First-principles data

crystal; system; functional; remark; adsorption Gibbs free energy ΔG_ads(T, p) at T = 200 °C and p = 10 Pa, harmonic approximation [eV]; adsorption Gibbs free energy ΔG_ads(T, p) at T = 300 °C and p = 10 Pa, harmonic approximation [eV]; adsorption Gibbs free energy ΔG_ads(T, p) at T = 400 °C and p = 10 Pa, harmonic approximation [eV]
CH3C(CH3)NCHCH2/Ni2Al3(10-11) (Al-terminated); -; rev-vdW-DF2; this method missed its lab check on binding energies; -1.30; -0.98; -0.65
Al(Me-amd)(CH3)2 adsorbed on Al/Cu-terminated η2-CuAl(001) (axes b < c < a); Me-amd: N,N'-dimethylacetamidinate; optB88-vdW//rev-vdW-DF2; the same calculation in rev-vdW-DF2 missed its lab check on binding energies; -0.43; -0.08; 0.27
CH3C(CH3)NH/NiAl(100) (Al-terminated); -; optB88-vdW//rev-vdW-DF2; the same calculation in rev-vdW-DF2 missed its lab check on binding energies; -1.15; -0.86; -0.57